First-principles data

| Crystal | Functional | Remark | ΔE(triplet → singlet) [kJ mol⁻¹] |
|---|---|---|---|
| gaseous CoO(CH2CHCH2)(CO)2 | PW6B95-D3(BJ)//ωB97X-D3(BJ) | the singlet is spin-contaminated, so the true gap may be twice this; a species has a lower, rearranged form | 28.6 |
| gaseous Mo(CH3S)Cl3 | r2SCAN-D4//ωB97X-D3(BJ) | the singlet is spin-contaminated, so the true gap may be twice this | 30.5 |
| gaseous Ni(PH2)Cl | ωB97M-V//ωB97X-D3(BJ) | the singlet is spin-contaminated, so the true gap may be twice this | 23.2 |
| gaseous RhCl2F | PBE0-D3(BJ)//ωB97X-D3(BJ) | - | 32.2 |
| gaseous Rh(PH2)Cl2 | r2SCAN-D4//ωB97X-D3(BJ) | the singlet is spin-contaminated, so the true gap may be twice this | 14.1 |
| gaseous Co((CH3)3CNH)(CO)3 | r2SCAN-D4//ωB97X-D3(BJ) | a ground state's spin is unsure | -15.9 |
| gaseous Rh(NH2)Cl2 | ωB97M-V//ωB97X-D3(BJ) | - | 20.6 |
| gaseous Mo(SiCl3)Br3 | ωB97M-V//ωB97X-D3(BJ) | the singlet is spin-contaminated, so the true gap may be twice this | 37.3 |